DFT results

Within GGA-PBEsol, RbAuI2 (I-42m) is found to have a fixed-lattice dE_g/dT near 300 K of -2.020 meV/K, an electronic dielectric constant calculated with PBEsol of 4.4, a total (electronic + ionic) dielectric constant calculated with PBEsol of 6.8 and an average energy of the IR-active phonons calculated with PBEsol of 9 meV.